Calculated properties

Calculations on monoclinic Y4CI5 [#12] with r²SCAN+rVV10 yield a minimum plasma frequency over polarization directions of 0.44 eV, a flat-surface solar absorptance of 73 %, a negative of the ratio of the real to the imaginary part of the permittivity at 633 nm of 0.00, a reflectance R at λ = 633 nm of 27 %, a T_vis (daylight, 10 nm thick film) of 66 % and a reflectance contrast between polarisations at 633 nm of 12 points.
Calculations on rhombohedral TlPbO3 [#161] with r2SCAN yield a minimum plasma frequency over polarization directions of 2.17 eV, a flat-surface solar absorptance of 74 %, a T_vis (daylight, 200 nm thick film) of 13 %, a reflectance R at λ = 633 nm of 13 %, a negative of the ratio of the real to the imaginary part of the permittivity at 633 nm of 0.00 and a reflectance contrast between polarisations at 633 nm of 2 points.
Calculations on tetragonal MgCuGe [#129] with r2SCAN yield a minimum plasma frequency over polarization directions of 4.82 eV, a flat-surface solar absorptance of 40 %, a negative of the ratio of the real to the imaginary part of the permittivity at 250 nm of 0.80, a reflectance R at λ = 250 nm of 59 %, a T_vis (daylight, 10 nm thick film) of 55 % and a reflectance contrast between polarisations at 250 nm of 4 points.
Calculations on rock-salt cadmium telluride with r²SCAN+rVV10 yield a minimum plasma frequency over polarization directions of 3.24 eV, a flat-surface solar absorptance of 62 %, a negative of the ratio of the real to the imaginary part of the permittivity at 633 nm of 0.00, a reflectance R at λ = 633 nm of 38 %, a T_vis (daylight, 10 nm thick film) of 35 % and a reflectance contrast between polarisations at 633 nm of 0 points.
Calculations on orthorhombic Mg2B [#62] (wavelength: 250, thickness: 10) with PBEsol yield a minimum plasma frequency over polarization directions of 2.98 eV, a ratio of the second-largest to the largest principal plasma energy of 0.58, a reflectance R at λ = 250 nm of 67 %, a negative of the ratio of the real to the imaginary part of the permittivity at 250 nm of 1.37, a CIELAB L* of 82 and an a* of 1.
Calculations on hexagonal LuRh3B2 [#191] (wavelength: 633, thickness: 10) with r²SCAN+rVV10 yield a minimum plasma frequency over polarization directions of 2.86 eV, a reflectance R at λ = 633 nm of 57 %, a negative of the ratio of the real to the imaginary part of the permittivity at 633 nm of 0.07, a CIELAB L* of 78, an a* of 0.00 and a b* of 6.
Calculations on tetragonal Li5Hg2Bi5 [#107] (wavelength: 1000, thickness: 10) with r²SCAN+rVV10 yield a minimum plasma frequency over polarization directions of 2.59 eV, a reflectance R at λ = 1000 nm of 85 %, a negative of the ratio of the real to the imaginary part of the permittivity at 1000 nm of 2.09, a CIELAB L* of 94, an a* of 1 and a b* of 3.
With r2SCAN, we obtain for monoclinic YHf3S6 [#12] a minimum plasma frequency over polarization directions of 2.61 eV, a flat-surface solar absorptance of 58 %, a negative of the ratio of the real to the imaginary part of the permittivity at 633 nm of 0.00, a reflectance R at λ = 633 nm of 23 %, a T_vis (daylight, 10 nm thick film) of 72 % and a reflectance contrast between polarisations at 633 nm of 13 points.
With r²SCAN+rVV10, we obtain for vanadium dioxide(R) a minimum plasma frequency over polarization directions of 2.93 eV, a flat-surface solar absorptance of 60 %, a negative of the ratio of the real to the imaginary part of the permittivity at 633 nm of 0.00, a reflectance R at λ = 633 nm of 5 % and a reflectance contrast between polarisations at 633 nm of 3 points.
Calculations on CaTl2Bi [Fm-3m] (wavelength: 300, thickness: 10) with PBEsol yield a minimum plasma frequency over polarization directions of 5.60 eV, a ratio of the second-largest to the largest principal plasma energy of 1, a reflectance R at λ = 300 nm of 67 %, a negative of the ratio of the real to the imaginary part of the permittivity at 300 nm of 1.28, a CIELAB L* of 86 and an a* of 2.
With r²SCAN+rVV10, we obtain for tetragonal CuIn2Se4 [#82] a minimum plasma frequency over polarization directions of 2.54 eV, a flat-surface solar absorptance of 71 %, a negative of the ratio of the real to the imaginary part of the permittivity at 633 nm of 0.00, a reflectance R at λ = 633 nm of 16 %, a T_vis (daylight, 200 nm thick film) of 33 % and a reflectance contrast between polarisations at 633 nm of 1 points.
Calculations on monoclinic Na8PdBi7Sb2 [#6] (wavelength: 633, thickness: 10) with r²SCAN+rVV10 yield a minimum plasma frequency over polarization directions of 0.75 eV, a ratio of the second-largest to the largest principal plasma energy of 0.89, a spectral width of the transparent region above the lowest plasmon frequency of 0.00 eV, a reflectance R at λ = 633 nm of 66 %, a negative of the ratio of the real to the imaginary part of the permittivity at 633 nm of 2.25 and a CIELAB L* of 84.
With r2SCAN, we obtain for Mg3B5C [P-62m] a minimum plasma frequency over polarization directions of 5.39 eV, a flat-surface solar absorptance of 41 %, a negative of the ratio of the real to the imaginary part of the permittivity at 633 nm of 0.25, a reflectance R at λ = 633 nm of 46 %, a T_vis (daylight, 10 nm thick film) of 65 % and a reflectance contrast between polarisations at 633 nm of 51 points.
Calculations on LiTi2TaS6 [P-3m1] with r²SCAN+rVV10 yield a minimum plasma frequency over polarization directions of 0.57 eV, a flat-surface solar absorptance of 63 %, a negative of the ratio of the real to the imaginary part of the permittivity at 633 nm of 0.00 and a reflectance R at λ = 633 nm of 38 %.
With r2SCAN, we obtain for monoclinic AuIr2S4 [#10] a minimum plasma frequency over polarization directions of 1.19 eV, a flat-surface solar absorptance of 71 %, a T_vis (daylight, 200 nm thick film) of 10 % and a ratio of the second-largest to the largest principal plasma energy of 0.82.
With r2SCAN, we obtain for tetragonal BaNb5O8 [#83] a minimum plasma frequency over polarization directions of 2.09 eV, a flat-surface solar absorptance of 66 %, a T_vis (daylight, 200 nm thick film) of 0.0 % and a ratio of the second-largest to the largest principal plasma energy of 0.77.
Calculations on tetragonal Y2BiO2 [#139] with r2SCAN yield a minimum plasma frequency over polarization directions of 0.27 eV, a flat-surface solar absorptance of 46 %, a T_vis (daylight, 200 nm thick film) of 52 % and a ratio of the second-largest to the largest principal plasma energy of 1.
Calculations on tetragonal CaPd2Ga2 [#139] (wavelength: 633, thickness: 10) with PBEsol yield a minimum plasma frequency over polarization directions of 4.36 eV, a ratio of the second-largest to the largest principal plasma energy of 1, a reflectance R at λ = 633 nm of 81 %, a negative of the ratio of the real to the imaginary part of the permittivity at 633 nm of 1.91, a CIELAB L* of 88 and an a* of 2.
With r2SCAN, we obtain for double perovskite LiBa2OsO6 a minimum plasma frequency over polarization directions of 1.14 eV, a flat-surface solar absorptance of 75 %, a negative of the ratio of the real to the imaginary part of the permittivity at 633 nm of 0.00, a reflectance R at λ = 633 nm of 23 %, a T_vis (daylight, 10 nm thick film) of 66 % and a reflectance contrast between polarisations at 633 nm of 0 points.
Calculations on trigonal Ti3Ta2S7 [#156] (wavelength: 633, thickness: 10) with r²SCAN+D4 yield a minimum plasma frequency over polarization directions of 0.16 eV, a reflectance R at λ = 633 nm of 35 %, a negative of the ratio of the real to the imaginary part of the permittivity at 633 nm of 0.00, a CIELAB L* of 65, an a* of 4 and a b* of -5.
Calculations on trigonal Ag9Cu8Ga21O36 [#164] (wavelength: 950, thickness: 10) with PBEsol yield a minimum plasma frequency over polarization directions of 0.00 eV, a ratio of the second-largest to the largest principal plasma energy of 1, a spectral width of the transparent region above the lowest plasmon frequency of 1.21 eV, a reflectance R at λ = 950 nm of 69 %, a negative of the ratio of the real to the imaginary part of the permittivity at 950 nm of 2.97 and a CIELAB L* of 37.
Calculations on tetragonal Ba2HfNbO6 [#123] with r²SCAN+rVV10 yield a minimum plasma frequency over polarization directions of 2.05 eV, a flat-surface solar absorptance of 75 %, a negative of the ratio of the real to the imaginary part of the permittivity at 633 nm of 0.00, a reflectance R at λ = 633 nm of 14 % and a T_vis (daylight, 10 nm thick film) of 76 %.
Calculations on tetragonal LaAc2Bi3Te2 [#139] (wavelength: 633, thickness: 10) with PBEsol yield a minimum plasma frequency over polarization directions of 1.41 eV, a reflectance R at λ = 633 nm of 37 %, a negative of the ratio of the real to the imaginary part of the permittivity at 633 nm of 0.00, a CIELAB L* of 70, an a* of -5 and a b* of -1.
Calculations on tetragonal LiBi2 [#139] with r2SCAN yield a minimum plasma frequency over polarization directions of 4.60 eV, a flat-surface solar absorptance of 20 %, a negative of the ratio of the real to the imaginary part of the permittivity at 250 nm of 0.03, a reflectance R at λ = 250 nm of 32 %, a T_vis (daylight, 10 nm thick film) of 37 % and a reflectance contrast between polarisations at 250 nm of 24 points.